Q: What does DFT-HSE06 give for HfTiSi2O8 (I-4m2)?
A: The calculated min. direct gap is 4.38 eV, the calculated fundamental gap including spin–orbit effects is 4.24 eV and the calculated E<sub>g</sub>^dir (with SOC) is 4.38 eV.

Q: What does DFT-HSE06 give for C<sub>8</sub>H<sub>15</sub>B<sub>9</sub>O<sub>2</sub>Ru (P2<sub>1</sub>)?
A: The calculated min. direct gap is 4.24 eV and the calculated fundamental gap including spin–orbit effects is 4.23 eV.

Task: estimate the DFT-r2SCAN result for TbDySi<sub>2</sub>O<sub>7</sub> (C2) (remark: 4f levels left out).
Answer: calculated min. direct gap 5.36 eV

Task: estimate the DFT-HSE06 result for Ba<sub>3</sub>Al<sub>2</sub>N<sub>4</sub> (C2/c).
Answer: calculated min. direct gap 2.39 eV and calculated fundamental gap including spin–orbit effects 2.26 eV